Simulation summary

crystal, symmetry, case, theory, remark, result
"freestanding (100)-oriented film of rocksalt MgO (Fm-3m, 7 cation layers thick)", -, "3×3 cell with bare faces: 1 Zn substituted for Mg, 79 Å² cell, dopant layer = outermost cation layer", LDA on r2SCAN+rVV10 geometries, not checked against measurements, "solution energy (taking up wurtzite ZnO and giving off rock-salt MgO) -0.020 eV per Zn; vacuum-level step change ΔΔE_vac (doped minus undoped, dopant side minus opposite side) 0.08 eV"
H-covered InP(001)-2×2, -, "neutral Se atom on P's site, one H on each dimer, 1.39 nm² cell", rev-vdW-DF2//r2SCAN+rVV10, r2SCAN+rVV10 missed its lab check; the dopant has lost some of that site's bonds, segregation energy from the ninth atomic layer to the top atomic layer (a threefold site next to one anion) (negative if favourable) -0.25 eV
zircon-type ZrSiO4, -, "lanthanum–yttrium defect pair (La(Zr)–Y(Zr)), global-minimum configuration found for each charge state", HSEsol, the supercell may bias an open shell's anisotropy; not checked against measurements, "P_min (q = -1, E_F at VBM), lowest principal value of the elastic dipole tensor P_ij (P > 0 for expansion) 33.1 eV; second-largest principal value of the elastic dipole tensor P_ij at q = -1 with the Fermi level at the valence band edge (positive sign for expansion) 36.4 eV; maximum eigenvalue of the elastic dipole tensor P_ij for q = -1 and E_F = E_VBM (positive = expansive) 41.6 eV"
glassy In2O3, -, "O atom (neighbours In at 2.05 Å (which has 4 O), In at 2.09 Å (5 O), In at 2.10 Å (6 O); 2.91 Å from the defect) at an O vacancy (charge 0; the missing O was bonded to 4 In; nearest metals In at 1.9 Å, In at 2.1 Å, In at 2.3 Å, In at 2.8 Å and In at 3.9 Å)", r²SCAN, not checked against measurements; a learned potential made the glass; the structure isn't a minimum in HSE06; it may ionize in a larger cell; with the core hole its sign may differ, "O 1s binding energy shift in the initial-state approximation, relative to the O mean in the pristine film -0.09 eV; O 1s BE shift (initial state only, same atom, defective minus pristine) 0.41 eV"
individual In atom on the (110) surface of Rh, -, -, transition-state theory on RPBE with PBEsol's prefactor, "the same calculation in r2SCAN+rVV10 missed its lab check on barriers; the prefactor is assumed, and may be tenfold off", exchange frequency per pathway with a surface atom at 25 °C 0.10 s⁻¹; exchange frequency per pathway with a surface atom at 100 °C 46 s⁻¹; exchange frequency per pathway with a surface atom at 250 °C 50000 s⁻¹; exchange frequency per pathway with a surface atom at 400 °C 2.4e+06 s⁻¹
Cl on O's site in amorphous Ga-Zn oxide (Ga:Zn = 2:1), -, -, HSE, "a learned potential made the glass; not checked against measurements; some of its traps are shallow in r2SCAN, and may ionise in a larger cell", spread (1σ) of the +1/-1 defect transition level over sites 0.36 eV
orthorhombic SrBi2Ta2O9, Cmc21, tantalum-site erbium, r²SCAN, -, "shortest Er–O bond length, q = 0 2.12 Å; off-center displacement of Er (charge state 0) 0.21 Å; shortest Er–O bond length, q = -2 2.12 Å; off-center displacement of Er (charge state -2) 0.09 Å"
amorphous InGaZnO_x (In/Ga/Zn molar ratio 3/1/1), -, O atom (of those within 4 Å) whose 1s level changes most at an O vacancy (charge +2), r2SCAN with a full core hole, such values missed their lab check; a learned potential made the glass; some sites aren't minima in HSE06; some sites include a lasting rearrangement of the glass, "site-averaged O K-edge XANES onset energy (34 sites, 0.25 Mb cross-section criterion, 1 eV broadening, energy scale aligned with the measured ZnO peak) 531.71 eV; 34-site minimum of the O K-shell photoabsorption threshold E_th (0.25 Mb crossing, 1 eV smearing, calibrated to the experimental ZnO peak position) 530.79 eV; maximum O K-edge absorption onset over 34 sites (cross-section threshold 0.25 Mb, 1 eV broadening, calibrated to the measured ZnO peak) 532.68 eV; spread (1 s.d.) of the X-ray absorption onset at the oxygen K edge among 34 sites 0.48 eV; ⟨E_onset⟩ of the O K edge (mean of 5 sites coordinated to 2 In + 1 Ga + 1 Zn, σ_abs = 0.25 Mb, broadening 1 eV, aligned to exp. ZnO peak) 531.81 eV"
gas-phase reaction Al(C2H5)3 + PH3 → Al(C2H5)2(PH2) + C2H6, -, -, CCSD(T)//ωB97X-D3(BJ), the same calculation in ωB97M-V missed its lab check on activation energies, 298 K activation enthalpy for the singlet channel measured from the separated-reactant asymptote 76.9 kJ/mol
Ni2Al3, P-3m1, nickel-site molybdenum, r²SCAN, not checked against measurements, heat of solution of molybdenum (references: bulk Mo and bulk Ni) 3.34 eV
"aniline adsorbed on fluorinated MgO(111), with 13.1 bridging F per nm²", -, "molecular adsorption, coverage 1.09 nm⁻²", rev-vdW-DF2//r2SCAN+rVV10, not checked against measurements, E_ad (negative values indicate attraction to the surface) -0.40 eV
carbon interstitial close to the SiO2/Si3N4 interface, -, "1.3 Å into the amorphous SiO2 from interface 2, bonded to 1 N + 1 O + 1 Si at charge +2, bonded to 1 O + 2 Si at charge -2, Fermi level at the VBM of amorphous Si3N4, against graphite", HISS, one site in one model; not checked against measurements, E_form(q = -1) 5.84 eV; E_form(q = -2) 10.25 eV
a-InGaO (In:Ga = 2:1), -, "O atom (bonded to 4 In; 3.67 Å from the defect) at interstitial H (charge -1; as a hydroxyl; nearest metals Ga at 2.5 Å, In at 2.5 Å, In at 2.9 Å, In at 2.9 Å and Ga at 2.9 Å)", r²SCAN, "not checked against measurements; a learned potential made the glass; metals trap two of the electrons, and in HSE06 such forms are almost never as stable as charge +1; includes a lasting rearrangement of the glass; without the cell's charged background, about 0.2 eV higher per unit of positive charge; with the core hole its sign may differ", "O 1s binding energy shift in the initial-state approximation, relative to the O mean in the pristine film 0.03 eV; O 1s BE shift (initial state only, same atom, defective minus pristine) 0.08 eV"
gas-phase reaction of Pt(CH3)2(CO) with SiH2Cl2 giving the oxidative-addition product Pt(SiH2Cl)(CH3)2Cl(CO), -, -, PBE0-D3(BJ)//ωB97X-D3(BJ), the same calculation in ωB97M-V missed its lab check on transition metals' reaction enthalpies, H(products) − H(reactants) at 298 K -41.1 kJ/mol
HfZrO4, Pc, "yttrium–yttrium defect pair (Y(Zr)–Y(Zr)), polar orthorhombic phase, Hf and Zr in alternate (001) planes, charge 0, atom: Y with 8 O at 2.11 to 2.91 Å, part of the defect", r2SCAN ΔSCF, "such values missed their lab check, which had only other elements", "Y 3d XPS chemical shift vs. Y on the Hf site (q = -1) 0.29 eV; initial-state component of the Y 3d XPS chemical shift, referenced to yttrium substituting for hafnium in the -1 charge state 0.29 eV; final-state screening term in ΔE_B(Y 3d) relative to Y_Hf(q = -1) 0.00 eV"
α-Al2O3, -, "calcium–hydrogen defect pair (Ca(Al)–H(i)), global-minimum configuration found for each charge state", HSE, not checked against measurements, "formation energy relative to the unstrained crystal at -1.5% hydrostatic volume strain, defect charge 0 361 meV; formation energy relative to the unstrained crystal at +1.5% hydrostatic volume strain, defect charge 0 -355 meV; change in defect formation energy at -2% biaxial strain in the (001) plane for charge state 0 815 meV; change in defect formation energy at +2% biaxial strain in the (001) plane for charge state 0 -812 meV; strain-induced shift in formation energy for the lowest-energy defect orientation, uniaxial stress along [100], -1% strain, q = 0 118 meV; strain-induced shift in formation energy for the lowest-energy defect orientation, uniaxial stress along [100], +1% strain, q = 0 -157 meV"
β-Ga2O3, -, "lithium–titanium defect pair (Li(Ga)–Ti(Ga)), charge 0, spin 1/2, on the Ga site with 4 O at a mean 1.84 Å and the Ga site with 6 O at a mean 2.00 Å, about C1 symmetry, nucleus: O with 3 Ga at 1.85 to 2.00 Å, 2.51 Å from the atom with the most spin", HSE, -, principal component of A(¹⁷O) with the smallest absolute value -9.81 MHz; intermediate-magnitude principal value of the ¹⁷O hyperfine tensor -9.89 MHz; ¹⁷O principal hyperfine coupling constant (largest in magnitude) -76.2 MHz; core contribution to the ¹⁷O Fermi contact term 18.7 MHz
clean AlN(10-10), -, "N atom (in C8H24N4Ta; bonded to 2 C and Ta, and to Al of the surface; one of 2 alike) of reacted Ta(NMe2)5 (split into C8H24N4Ta (on Al and N) and C2H6N (on Al)), coverage = 0.59/nm2", r2SCAN on r2SCAN+rVV10 geometries, other products may be lower, "ground-state QTAIM charge of N -1.38 e; QTAIM charge of N in the presence of the core hole, including the hole's charge -1.27 e; adsorbate Bader electron gain in the core-hole state (overstates charge transfer) 0.20; difference between the highest and lowest initial-state N 1s shifts of like atoms 0.11 eV"
CH2OH on Cp-precovered Ir(111) (1.9 Cp/nm²), -, 1.61 nm² of surface per periodic cell, rev-vdW-DF2, this method missed its lab check on clean surfaces; the layer has a lower arrangement that the search missed, E_f [CH4(g)/H2O(g)/H2(g) reference] 0.91 eV
RuTi, Pm-3m, "vacancy-mediated migration of scandium, from substitutional Sc on the Ru sublattice plus an Ru vacancy, the most stable pair having Sc on an Ti site", optB86b-vdW on r2SCAN geometries, not checked against measurements; a structure wasn't relaxed in its final electronic state; may not be converged with the cell's size; the host rearranges differently round the pair and the lone vacancy, solute–vacancy binding energy (positive = attractive) 0.55 eV
a shorted capacitor of wurtzite Zn0.67Mg0.33O (0001) between N-ended MoN(0001) electrodes, -, "8 cation planes thick, ordered alloy with zigzag chains of the rarer cation, NiAs-type MoN strained to fit the film, abrupt single-domain model, at the interface that the polarization points toward", r2SCAN+rVV10, not checked against measurements; an electrode reconstructed, number of contacts per unit area between film Mg and electrode Mo atoms 3.7 per nm²; shortest contact distance between film Mg and electrode Mo atoms 3.17 Å; average Mg(film)–Mo(electrode) contact distance 3.17 Å; number of contacts per unit area between film Zn and electrode Mo atoms 3.7 per nm²; shortest contact distance between film Zn and electrode Mo atoms 3.29 Å; average Zn(film)–Mo(electrode) contact distance 3.29 Å
Cu-for-Ni substitution at the Σ5 (210)[001] STGB of fluorite NiSi2, -, "replacing Ni at the most open boundary site, coverage of one solute atom per 1.30 nm²", r²SCAN, not checked against measurements, "segregation energy E_seg (zero: solute substituting in bulk NiSi2, negative: bound) -0.81 eV"
gas-phase reaction of RhCl(CO)2 with HF giving the oxidative-addition product RhHClF(CO)2, -, -, transition-state theory with Eckart tunneling on CCSD(T)//ωB97X-D3(BJ), "the same calculation in ωB97M-V missed its lab check on rates; may be far slower at low pressure; its basis overbinds saddles with such heavy atoms, so the barrier is probably too low", log₁₀ of the rate coefficient in cm³ molecule⁻¹ s⁻¹ at 100 °C in the high-pressure limit -22.1; log₁₀ of the rate coefficient in cm³ molecule⁻¹ s⁻¹ at 200 °C in the high-pressure limit -20.1; log₁₀ of the rate coefficient in cm³ molecule⁻¹ s⁻¹ at 300 °C in the high-pressure limit -18.8; log₁₀ of the rate coefficient in cm³ molecule⁻¹ s⁻¹ at 400 °C in the high-pressure limit -17.9
isolated-molecule dissociation Y(iPr)Cl2 → YCl2 + iPr, -, -, r2SCAN-D4//ωB97X-D3(BJ), not checked against measurements, BDE at 0 K 2.44 eV